First-principles data

r2SCAN+rVV10 run on PtTmOS2Cl [P-3m1], temperature: 300 finished: lattice contribution to the c-axis thermal conductivity at 300 K from Boltzmann transport theory at the r2SCAN level = 0.53 W/m·K
r2SCAN run on strontium hydride [Fm-3m], temperature: 300 finished: lattice contribution to the c-axis thermal conductivity at 300 K from Boltzmann transport theory at the r2SCAN level = 17.06 W/m·K
r2SCAN run on W2Zn3Ca3O12 [Ia-3d], temperature: 300 finished: lattice contribution to the c-axis thermal conductivity at 300 K from Boltzmann transport theory at the r2SCAN level = 2.34 W/m·K
r2SCAN run on Ho6BiSbO6 [Cm], temperature: 300 finished: lattice contribution to the c-axis thermal conductivity at 300 K from Boltzmann transport theory at the r2SCAN level = 1.41 W/m·K
r2SCAN run on β-gallium(III) nitride, temperature: 300 finished: lattice contribution to the c-axis thermal conductivity at 300 K from Boltzmann transport theory at the r2SCAN level = 223.96 W/m·K; vs experimental value: GaN (wurtzite, P63mc): thermal conductivity 225 W/(m K) (along c, low defect density, natural isotopes)
r2SCAN run on WZnLi4N4 [Pmmn], temperature: 300 finished: lattice contribution to the c-axis thermal conductivity at 300 K from Boltzmann transport theory at the r2SCAN level = 7.29 W/m·K
r2SCAN run on SnPb3SiS7 [P63], temperature: 300 finished: lattice contribution to the c-axis thermal conductivity at 300 K from Boltzmann transport theory at the r2SCAN level = 0.74 W/m·K
r2SCAN run on LiGe2As3 [Cc], temperature: 300, grain: 50 finished: lattice contribution to the c-axis thermal conductivity at 300 K from Boltzmann transport theory at the r2SCAN level = 9.47 W/m·K, bulk-normalised phonon thermal conductivity κph/κph,bulk at grain size d = 50 nm and T = 300 K (r2SCAN) = 37 %
r2SCAN run on Pb2Na2O5 [Cmcm], temperature: 300 finished: lattice contribution to the c-axis thermal conductivity at 300 K from Boltzmann transport theory at the r2SCAN level = 2.27 W/m·K
r2SCAN+rVV10 run on InK2Sb2 [Pnma], temperature: 300 finished: lattice contribution to the c-axis thermal conductivity at 300 K from Boltzmann transport theory at the r2SCAN level = 0.30 W/m·K
r2SCAN+rVV10 run on thulium oxyiodide [P4/nmm], temperature: 300 finished: lattice contribution to the c-axis thermal conductivity at 300 K from Boltzmann transport theory at the r2SCAN level = 0.66 W/m·K
r2SCAN+rVV10 run on TaOI2 [Pmma], temperature: 300 finished: lattice contribution to the c-axis thermal conductivity at 300 K from Boltzmann transport theory at the r2SCAN level = 11.69 W/m·K